First-principles data

rev-vdW-DF2//r²SCAN+rVV10 predicts that the removal of one surface atom as SiH4(g) on initially clean, unterminated 4H-SiC(112̄0) after adsorbing 18.6 nm⁻² of H (1.07 nm² cell) (remark: not checked against measurements; a rebuilt layer, which a real surface needn't reach; an upper bound) has a removal energy (at the easiest site found, with any ligands taken from the surface) of 3.12 eV.
rev-vdW-DF2 predicts that an ordered monolayer of the thiol C6HF5S (R-SH → RS* + H*, R = pentafluorophenyl, H* on a surface anion) on bare anatase TiO2(101) (3.45 molecules per nm², 2 per cell) (remark: this kind of calculation missed its lab check) has a monolayer thickness (from the uncoated surface's top atom to the molecules', not counting H) of 6.0 Å.
HSE06 on r²SCAN geometries predicts that a Ga atom (bonded to 4 O; 2.90 Å from the defect) at interstitial H (charge +1; as a hydroxyl; nearest metals Zn at 2.3 Å, Ga at 2.4 Å, Ga at 2.9 Å, Zn at 3.0 Å and Ga at 3.1 Å) in amorphous Ga-Zn-O with Ga:Zn = 2:1 (remark: such values missed their lab check; a learned potential made the glass; includes a lasting rearrangement of the glass) has a quadrupole coupling C_Q of ⁷¹Ga of 16.3 MHz.
harmonic transition-state theory on optB88-vdW//rev-vdW-DF2 gives SiH₂Cl₂* scission to SiH₂Cl* + Cl* on Si-terminated IrSi (011) (axis convention b < a < c) precovered by 7.6 Si nm⁻² (1.57 nm² cell) (remark: the same calculation in rev-vdW-DF2 missed its lab check on clean surfaces' barriers; the surface itself rearranges) a log10 of the backward rate constant in s⁻¹ (300 °C, per site at unit coverages) of -0.4.
DFT-r2SCAN predicts that ZnO (P63mc) with Mo on 6.25% of the Zn sites (2.6×10²¹ cm⁻³) (periodic array of neutral dopants, at the undoped r2SCAN lattice, site symmetry m, no spin-orbit coupling) (remark: the same calculation in HSE06 missed its lab check; another form is close in energy, and other methods may prefer it) has a rise of the absorption edge (undoped host with as many electrons in rigid bands) of 1.998 eV, an optical effective mass (undoped host with as many electrons in rigid bands) of 0.584 m_e and a unscreened plasma energy (undoped host with as many electrons in rigid bands) of 2.50 eV.
DFT-r2SCAN gives an O atom (bonded to 2 In and 2 Ga; 3.51 Å from the defect) at interstitial H (charge +1; as a hydroxyl; nearest metals Ga at 2.4 Å, Ga at 2.5 Å, Ga at 2.6 Å, In at 2.8 Å and Zn at 2.8 Å) in amorphous In-Ga-Zn oxide (In:Ga:Zn = 2:3:1) (remark: not checked against measurements; a learned potential made the glass; without the cell's charged background, about 0.2 eV higher per unit of positive charge; with the core hole its sign may differ) an initial-state O 1s binding-energy shift (relative to its element's mean in the defect-free film) of 0.22 eV and an initial-state O 1s binding-energy shift (relative to the same atom without the defect) of 0.01 eV.
ωB97M-V/SMD//B3LYP-D4 predicts that the second transition state of Ge-Ge bond rupture in GeH₂(GeH₃)-GeH₃, modelling germanium, by OH⁻(aq) (no further explicit waters, etchant at 1 mol/L, associative path; at this point: Ge-Ge breaks) has a Ge-Ge Wiberg bond order (bond to the leaving group) of 0.49, an intrinsic atomic orbital charge on the central Ge of 0.55 e and an intrinsic atomic orbital charge on the leaving Ge of -0.14 e.
r²SCAN+rVV10 gives a loss peak (mostly the O-H stretch of hydrogen-bonded OH bonded to Si) in the infrared difference spectrum (after less before, reacting groups only, field normal to the surface, 20 cm-1 line width) of the step O-MoCl4* + N2H4 → O-MoCl3(NHNH2)* + HCl (earlier: MoCl5 binds at O-H and loses Cl as HCl) on hydroxylated α-cristobalite SiO₂(101) (single silanols, 4.9 OH/nm²) (1.6 nm² cell) (remark: such values missed their lab check in r2SCAN+rVV10; the product may have lower forms) a harmonic wavenumber of 3635 cm-1.
RPBE//r²SCAN+rVV10 predicts that the removal of one surface atom as GeF(g) on Ge(111) with one H on every top Ge atom after H→F exchange of 2.4 per nm² (1.25 nm² cell) (remark: not checked against measurements; an upper bound) has a removal energy (at the easiest site found, with any ligands taken from the surface) of 3.45 eV.
r²SCAN+rVV10 predicts that an interface-adjacent O vacancy for o-HfO₂(100) on a-SiO₂ (3.0 Å into the orthorhombic HfO2 from interface 1, total charge 0, reaction: among the atoms of the O vacancy + H2, a step that breaks Hf-H and forms Hf-H and Hf-H) (remark: one path at one site in one model; the start was held apart, and is no minimum; not checked against measurements) has an energy of the initial state relative to the neutral site alone and H2 in the gas of -0.65 eV.
binary-encounter-Bethe (BEB) theory on G0W0 levels//ωB97X-D3(BJ) predicts that gaseous BOCl2 (name: dichlorooxoboron) (remark: not checked against measurements) has an electron energy at the peak of the ionization cross section of 78 eV.
DFT-r2SCAN gives a Zn atom (bonded to 4 O; 3.65 Å from the defect) at interstitial H (charge -1; as a hydroxyl; nearest metals Zn at 2.4 Å, Zn at 2.4 Å, Zn at 2.7 Å, Zn at 2.9 Å and Ga at 3.3 Å) in amorphous Ga-Zn oxide (Ga:Zn = 1:2) (remark: not checked against measurements; a learned potential made the glass; metals trap two of the electrons, and in HSE06 such forms are almost never as stable as charge +1; includes a lasting rearrangement of the glass; without the cell's charged background, about 0.2 eV higher per unit of positive charge; with the core hole its sign may differ) an initial-state Zn 1s binding-energy shift (relative to its element's mean in the defect-free film) of -0.10 eV and an initial-state Zn 1s binding-energy shift (relative to the same atom without the defect) of 0.12 eV.